DFT results

HSE06 ΔSCF on r2SCAN+rVV10 geometries gives a surface Hf atom (bonded to 6 O, and to Cl of the adsorbate; 1.5 Å below the adsorbate-free surface's top heavy atom) beside intact adsorbed GeCl4 on hydroxyl-covered monoclinic HfO2(-111) with OH densities of 2.3 nm⁻² (terminal) and 2.3 nm⁻² (bridging) (adsorbate coverage of 0.76 per nm²) (remark: its lab check passed, but had no case like this; its calibration, in a metal, may not carry over; at best metastable, as a reacted form is lower; less sure for a transition metal in a compound) a core-level Hf 4f7/2 binding energy (from the vacuum level of the adsorbate-free surface, calibrated to one measured line) of 21.64 eV.